First-principles data

PBEsol run on La5Sb3 (space group P63/mcm) finished: lattice constant a = 9.450 Å, unit-cell edge length c = 6.530 Å [measured: a = 9.42, c = 6.62 Å (D8_8)]
r2SCAN run on CuBa2Si2O7 (space group C2/c) finished: lattice constant a = 8.646 Å, b lattice parameter = 10.43 Å, unit-cell edge length c = 8.472 Å
r2SCAN+D3(BJ) run on TeS (space group P1), bromine-for-sulfur substitution (site 1 of 3), 3.7% Br finished: lattice constant a = 4.268 Å, b lattice parameter = 4.471 Å, unit-cell edge length c = 10.29 Å, average bond length at the dopant site (2 nearest neighbors) = 2.979 Å, per-atom volume change ΔV/V0 = 1.779 %
r2SCAN run on Ga4Al3N7 (space group Cm) finished: lattice constant a = 13.67 Å, b lattice parameter = 3.144 Å, unit-cell edge length c = 7.694 Å